Relaxed structures from a DFT study of atomic Cl adsorbed on Al-terminated D023-ZrAl3(110)

They can include metastable forms and reference structures, such as a clean host or a free molecule. Learned potentials proposed many of the starting structures, and made any amorphous part.

A slab (Al66ClZr18), relaxed in rev-vdW-DF2 with the first 48 atoms held:
85
Lattice="12.1265 0 0 -0.2084 12.1247 0 0 0 22.5" pbc="T T F"
Al 6.063 0 6
Al 0.993 1.01 6
Al 8.05 2.021 6
Al 2.979 3.031 6
Al 10.036 4.042 6
Al 4.966 5.052 6
Al -0.104 6.062 6
Al 6.952 7.073 6
Al 1.882 8.083 6
Al 8.938 9.094 6
Al 3.869 10.104 6
Al 10.925 11.114 6
Al 3.529 0.505 7.417
Zr 10.662 1.439 7.417
Zr 5.437 2.602 7.417
Al 0.444 3.537 7.417
Al 7.502 4.546 7.417
Zr 2.508 5.481 7.417
Zr 9.41 6.644 7.417
Al 4.416 7.579 7.417
Al 11.474 8.588 7.417
Zr 6.481 9.523 7.417
Zr 1.256 10.685 7.417
Al 8.389 11.62 7.417
Al 6.063 0 8.834
Al 0.993 1.01 8.834
Al 8.05 2.021 8.834
Al 2.979 3.031 8.834
Al 10.036 4.042 8.834
Al 4.966 5.052 8.834
Al -0.104 6.062 8.834
Al 6.952 7.073 8.834
Al 1.882 8.083 8.834
Al 8.938 9.094 8.834
Al 3.869 10.104 8.834
Al 10.925 11.114 8.834
Zr 3.451 0.581 10.25
Al 10.584 1.516 10.25
Al 5.515 2.525 10.25
Zr 0.522 3.46 10.25
Zr 7.423 4.623 10.25
Al 2.43 5.558 10.25
Al 9.488 6.567 10.25
Zr 4.495 7.502 10.25
Zr 11.396 8.665 10.25
Al 6.403 9.599 10.25
Al 1.334 10.608 10.25
Zr 8.467 11.543 10.25
Al 6.067 0 11.589
Al 8.051 2.019 11.588
Al 10.036 4.042 11.584
Al -0.105 6.066 11.589
Al 1.88 8.085 11.588
Al 3.869 10.105 11.584
Al 1.005 1.022 11.726
Al 2.968 3.019 11.72
Al 4.978 5.064 11.72
Al 6.941 7.061 11.727
Al 8.95 9.105 11.702
Al 10.913 11.102 11.703
Zr 10.652 1.449 13.046
Zr 9.42 6.635 13.046
Zr 6.471 9.533 13.046
Zr 1.265 10.675 13.046
Zr 5.449 2.591 13.051
Zr 2.497 5.493 13.051
Al 11.396 8.665 13.338
Al 8.468 11.543 13.338
Al 3.473 0.562 13.416
Al 0.502 3.482 13.416
Al 7.443 4.601 13.416
Al 4.473 7.521 13.416
Al 8.054 2.012 14.244
Al 10.036 4.042 14.231
Al 12.018 6.071 14.244
Al 1.873 8.087 14.244
Al 3.869 10.104 14.231
Al 5.863 12.121 14.244
Al 1.013 1.031 14.547
Al 2.97 3.021 14.534
Al 4.976 5.062 14.533
Al 6.933 7.053 14.548
Al 8.869 9.023 14.572
Al 10.994 11.185 14.573
Cl 9.931 10.104 16.412

A slab (Al66ClZr18), relaxed in rev-vdW-DF2 with the first 48 atoms held:
85
Lattice="12.1265 0 0 -0.2084 12.1247 0 0 0 22.5" pbc="T T F"
Al 6.063 0 6
Al 0.993 1.01 6
Al 8.05 2.021 6
Al 2.979 3.031 6
Al 10.036 4.042 6
Al 4.966 5.052 6
Al -0.104 6.062 6
Al 6.952 7.073 6
Al 1.882 8.083 6
Al 8.938 9.094 6
Al 3.869 10.104 6
Al 10.925 11.114 6
Al 3.529 0.505 7.417
Zr 10.662 1.439 7.417
Zr 5.437 2.602 7.417
Al 0.444 3.537 7.417
Al 7.502 4.546 7.417
Zr 2.508 5.481 7.417
Zr 9.41 6.644 7.417
Al 4.416 7.579 7.417
Al 11.474 8.588 7.417
Zr 6.481 9.523 7.417
Zr 1.256 10.685 7.417
Al 8.389 11.62 7.417
Al 6.063 0 8.834
Al 0.993 1.01 8.834
Al 8.05 2.021 8.834
Al 2.979 3.031 8.834
Al 10.036 4.042 8.834
Al 4.966 5.052 8.834
Al -0.104 6.062 8.834
Al 6.952 7.073 8.834
Al 1.882 8.083 8.834
Al 8.938 9.094 8.834
Al 3.869 10.104 8.834
Al 10.925 11.114 8.834
Zr 3.451 0.581 10.25
Al 10.584 1.516 10.25
Al 5.515 2.525 10.25
Zr 0.522 3.46 10.25
Zr 7.423 4.623 10.25
Al 2.43 5.558 10.25
Al 9.488 6.567 10.25
Zr 4.495 7.502 10.25
Zr 11.396 8.665 10.25
Al 6.403 9.599 10.25
Al 1.334 10.608 10.25
Zr 8.467 11.543 10.25
Al 8.052 2.021 11.585
Al 10.038 4.045 11.592
Al -0.098 6.082 11.597
Al 1.864 8.079 11.599
Al 3.867 10.102 11.593
Al 5.855 12.123 11.586
Al 1.004 1.023 11.713
Al 2.969 3.02 11.716
Al 4.977 5.062 11.717
Al 6.939 7.062 11.712
Al 8.952 9.106 11.718
Al 10.913 11.102 11.717
Zr 5.45 2.588 13.046
Zr 2.506 5.48 13.019
Zr 9.408 6.633 13.042
Zr 1.266 10.687 13.043
Zr 10.657 1.44 13.052
Zr 6.478 9.525 13.052
Al 11.44 8.619 13.314
Al 3.47 0.572 13.421
Al 0.508 3.483 13.444
Al 7.432 4.602 13.419
Al 4.468 7.513 13.443
Al 8.461 11.547 13.427
Al 8.053 2.015 14.236
Al 10.019 4.033 14.244
Al 3.877 10.117 14.243
Al 5.855 12.121 14.237
Al 11.972 6.034 14.315
Al 1.906 8.132 14.319
Al 1.005 1.015 14.535
Al 2.975 3.034 14.533
Al 4.961 5.054 14.537
Al 6.946 7.056 14.53
Al 8.982 9.087 14.542
Al 10.931 11.068 14.538
Cl 0.933 7.027 16.232

A slab (Al66ClZr18), relaxed in rev-vdW-DF2 with the first 48 atoms held:
85
Lattice="12.1265 0 0 -0.2084 12.1247 0 0 0 22.5" pbc="T T F"
Al 6.063 0 6
Al 0.993 1.01 6
Al 8.05 2.021 6
Al 2.979 3.031 6
Al 10.036 4.042 6
Al 4.966 5.052 6
Al -0.104 6.062 6
Al 6.952 7.073 6
Al 1.882 8.083 6
Al 8.938 9.094 6
Al 3.869 10.104 6
Al 10.925 11.114 6
Al 3.529 0.505 7.417
Zr 10.662 1.439 7.417
Zr 5.437 2.602 7.417
Al 0.444 3.537 7.417
Al 7.502 4.546 7.417
Zr 2.508 5.481 7.417
Zr 9.41 6.644 7.417
Al 4.416 7.579 7.417
Al 11.474 8.588 7.417
Zr 6.481 9.523 7.417
Zr 1.256 10.685 7.417
Al 8.389 11.62 7.417
Al 6.063 0 8.834
Al 0.993 1.01 8.834
Al 8.05 2.021 8.834
Al 2.979 3.031 8.834
Al 10.036 4.042 8.834
Al 4.966 5.052 8.834
Al -0.104 6.062 8.834
Al 6.952 7.073 8.834
Al 1.882 8.083 8.834
Al 8.938 9.094 8.834
Al 3.869 10.104 8.834
Al 10.925 11.114 8.834
Zr 3.451 0.581 10.25
Al 10.584 1.516 10.25
Al 5.515 2.525 10.25
Zr 0.522 3.46 10.25
Zr 7.423 4.623 10.25
Al 2.43 5.558 10.25
Al 9.488 6.567 10.25
Zr 4.495 7.502 10.25
Zr 11.396 8.665 10.25
Al 6.403 9.599 10.25
Al 1.334 10.608 10.25
Zr 8.467 11.543 10.25
Al 6.081 0.005 11.6
Al 8.045 2.003 11.6
Al 10.034 4.038 11.594
Al 12.02 6.063 11.587
Al 1.882 8.085 11.587
Al 3.872 10.106 11.594
Al 1.006 1.021 11.712
Al 2.97 3.021 11.716
Al 4.976 5.062 11.716
Al 6.942 7.06 11.712
Al 8.95 9.106 11.717
Al 10.913 11.102 11.717
Zr 10.664 1.45 13.044
Zr 5.438 2.601 13.018
Zr 2.494 5.494 13.047
Zr 6.471 9.521 13.044
Zr 9.413 6.642 13.053
Zr 1.258 10.682 13.053
Al 8.422 11.588 13.316
Al 3.476 0.567 13.438
Al 0.512 3.479 13.418
Al 7.438 4.598 13.438
Al 4.475 7.511 13.418
Al 11.401 8.659 13.426
Al 10.051 4.049 14.247
Al 12.018 6.065 14.24
Al 1.88 8.087 14.24
Al 3.861 10.089 14.247
Al 8.098 2.044 14.321
Al 5.833 12.076 14.322
Al 1.001 1.024 14.532
Al 2.982 3.026 14.533
Al 4.971 5.049 14.533
Al 6.938 7.065 14.533
Al 8.933 9.138 14.539
Al 10.88 11.119 14.539
Cl 7.025 1.04 16.242
